First-principles data

* gaseous TiEt, name: ethyltitanium: ωB97M-V without VV10//ωB97X-D3(BJ) (remark: not checked against measurements) mean static electronic polarizability 18.9 Å³
* AlN(10-10), with one OH on each top Al and one H on each top N, after adsorbing 6.5 HCl per nm², reaction HCl(g) → HCl(surface, split or whole), lateral cell area of 0.93 nm²: rev-vdW-DF2//r²SCAN+rVV10 (remark: not checked against measurements; a rebuilt layer, which a real surface needn't reach; the starting surface has a lower form) mean reaction energy (from zero up to this coverage) -1.20 eV, mean reaction energy (from 4.3 per nm² up to this coverage) -1.45 eV